Simulation summary

| crystal | space group | system | method | result |
|---|---|---|---|---|
| PtNi3O6 | R3 | +2% biaxial strain in the (0001) plane | r2SCAN meta-GGA | a 5.091 Å; c 13.20 Å; calculated density 7.853 g/cm3; nearest-neighbor distance averaged over all atoms 1.941 Å; minimum first-shell distance around O 1.918 Å; distance from oxygen to the furthest atom in its first coordination sphere 2.174 Å |
| SrCa2Se3 | P-3m1 | - | PBEsol+SOC | theoretical band gap Eg 1.88 eV |